CuB₃S₄ [No. 12] by DFT (r2SCAN) => calculated least direct gap 1.63 eV
RbAsP₂O₇ [No. 2] by hybrid DFT (HSE06) => calculated least direct gap 6.50 eV, calculated band gap with spin-orbit coupling 6.50 eV
AcP [No. 225] by hybrid DFT (HSE06) => calculated least direct gap 0.75 eV
TlPaO₃ [No. 221] by hybrid DFT (HSE06) => calculated least direct gap 4.20 eV
TlSe-type InGaSe₂ by hybrid DFT (HSE06) => calculated least direct gap 0.30 eV, calculated band gap with spin-orbit coupling 0.20 eV
Hf₃GeO₈ [No. 121] by hybrid DFT (HSE06) => calculated least direct gap 6.57 eV
Ag₂TiO₃ [No. 63] by r2SCAN+U => calculated least direct gap 1.52 eV, calculated band gap with spin-orbit coupling 1.33 eV
PbCu₂SiS₄ [No. 152] by hybrid DFT (HSE06) => calculated least direct gap 2.65 eV, calculated band gap with spin-orbit coupling 1.50 eV, density 4.99 g/cm³, energy above competing phases -14 meV/atom; vs experiment: PbCu2SiS4 (α, trigonal): band gap 1.69 eV, density 5.0664 g/cm³ (calculated from X-ray cell)
Ti₂SnO₆ [No. 150] by DFT (r2SCAN) => calculated least direct gap 2.83 eV
TlAgAlOF₅ [No. 74] by hybrid DFT (HSE06) => calculated least direct gap 2.11 eV
CsVSe2 [C2/c] by hybrid DFT (HSE06) => calculated least direct gap 1.10 eV
AgCu₂TaSe₄ [No. 111] by hybrid DFT (HSE06) => calculated least direct gap 2.97 eV